DFT results

HSE06 gives CdHgSe₂ (#74) a density of states within about 0.4 eV of the Fermi energy of 0.158 states/eV per atom. r2SCAN gives VTaS₄ (#18) a density of states within about 0.4 eV of the Fermi energy of 0.656 states/eV per atom and a relative energy vs. P2/c ordering of -0.56 meV/atom. r2SCAN+rVV10 predicts that MgZrCoRh (#111) has a density of states within about 0.4 eV of the Fermi energy of 0.372 states/eV per atom. PBEsol gives LaMn₂GeSi (#107) (ferromagnetic configuration) a density of states within about 0.4 eV of the Fermi energy of 0.703 states/eV per atom, a spin polarisation near the Fermi level of -21.15 % and a highest spin moment of any atom of 1.900 Bohr magnetons.